Computed values

Task: estimate the r²SCAN+rVV10 result for RuNi3N (space group C2/m).
Answer: density of states N(E) averaged over approximately E_F ± 0.2 eV 0.726 states/eV per atom